DFT results

* CsAuI₂Cl (space group I4/mmm): HSE06 theoretical Eg (direct) 1.01 eV
* Na₃MnAgBi₂ (space group C2): a study of an altermagnet's splitting in HSE06 (with r²SCAN+rVV10's k-mesh correction) HSE06 mean altermagnetic band splitting 0.045 eV